Mg₂AlTaO₆ (space group R3), temperature: 300 by DFT-HSE06 → lattice contribution to the thermal conductivity at 300 K, maximum over all directions (Boltzmann transport, HSE06) 8.70 W/(m K), directionally averaged lattice thermal conductivity κ_L of the isotopically pure crystal at 300 K from the HSE06 phonon BTE 8.63 W/(m K), relative contribution of four-phonon processes to the scattering of heat-carrying modes at 300 K, from the Boltzmann transport equation with HSE06 3.1 %, Λ at κ_cum/κ_L = 0.5 (HSE06 phonon BTE, 300 K) 70.8 nm, a-axis lattice thermal conductivity at 300 K (BTE, HSE06) 8.53 W/(m K), HSE06 phonon thermal conductivity in the b direction at 300 K from Boltzmann transport theory 8.53 W/(m K)
K3InSb2 (space group Ibam), temperature: 300 by DFT-HSE06 → lattice contribution to the thermal conductivity at 300 K, maximum over all directions (Boltzmann transport, HSE06) 0.58 W/(m K), directionally averaged lattice thermal conductivity κ_L of the isotopically pure crystal at 300 K from the HSE06 phonon BTE 0.51 W/(m K), relative contribution of four-phonon processes to the scattering of heat-carrying modes at 300 K, from the Boltzmann transport equation with HSE06 20.5 %, Λ at κ_cum/κ_L = 0.5 (HSE06 phonon BTE, 300 K) 6.7 nm, a-axis lattice thermal conductivity at 300 K (BTE, HSE06) 0.42 W/(m K), HSE06 phonon thermal conductivity in the b direction at 300 K from Boltzmann transport theory 0.58 W/(m K)